{"compound": "Mn2Co8Pt10B", "space_group": "R-3m, #166", "method": "r2SCAN meta-GGA", "mass per unit volume [g cm⁻³]": 14.77, "formation energy with respect to competing phases [meV per atom]": 130, "energy of cohesion [eV atom⁻¹]": 5.28, "total DOS at the Fermi energy [per eV per atom]": 0.51}
{"compound": "tetragonal tungsten bronze Ba3Ta5O15", "method": "r2SCAN meta-GGA", "mass per unit volume [g cm⁻³]": 8.13, "formation energy with respect to competing phases [meV per atom]": -4, "energy of cohesion [eV atom⁻¹]": 7.11, "total DOS at the Fermi energy [per eV per atom]": 0.10}